First-principles data

* Mg2GeO4 in Pnma, #62, (010) facet, half a plane of Mg termination above O: r²SCAN occupied surface-state energy relative to the VBM 0.35 eV, unoccupied surface-state position below the conduction band edge 0.29 eV, isotropic part of the surface stress tensor (positive for tension) 0.6 N/m